Calculated properties

orthorhombic TaNbCo intermetallic (Fmmm, no. 69); r²SCAN; computed band gap with spin-orbit coupling 0.00 eV